First-principles data

| Crystal | Case | Method | Remark | E_onset (O K-edge, σ = 0.25 Mb) [eV] | Center of mass of the O K-edge XAS spectrum between 528 and 548 eV [eV] | O K-edge XAS peak position (1st of 4 peaks) [eV] | Energy position of oxygen K-edge XANES peak 2 of 4 [eV] | Energy position of peak 3 of 4 in the O K-edge absorption spectrum [eV] | E_peak (O K-edge XAS, peak 4 of 4) [eV] |
|---|---|---|---|---|---|---|---|---|---|
| amorphous In-Zn mixed oxide with a molar In-to-Zn ratio of 1:5 | O atom (neighbours Zn at 1.91 Å (which has 3 O), Zn at 1.98 Å (4 O), Zn at 2.05 Å (4 O), In at 2.27 Å (5 O); 1.65 Å from the defect) at an O vacancy (charge +2; the missing O was bonded to 4 Zn; nearest metals Zn at 1.9 Å, Zn at 2.2 Å, Zn at 2.5 Å, Zn at 2.5 Å and Zn at 3.3 Å), broadening width 1 eV, energies corrected to reproduce the experimental peak in ZnO | r²SCAN with a full core hole | such values missed their lab check; a learned potential made the glass | 532.00 | 538.60 | 533.8 | 538.7 | 543.9 | 546.7 |